DFT results

## OH-terminated m-HfO$_{2}$(001) (7.6 bridging OH nm⁻²), surface Hf atom (bonded to 6 O, and to O of the adsorbate; 1.1 Å below the adsorbate-free surface's top heavy atom) beside intact adsorbed acetylacetone (enol), adsorbed at a surface density of 0.95 × 10¹⁴ per cm²
HSE06 ΔSCF on r2SCAN+rVV10 geometries results
remark: its lab check passed, but had no case like this; its calibration, in a metal, may not carry over; at best metastable, as a reacted form is lower; less sure for a transition metal in a compound
binding energy E$_{b}$ of the hafnium 4f7/2 level with respect to the vacuum level of the surface without adsorbates (calibrated to one measured line): 21.42 eV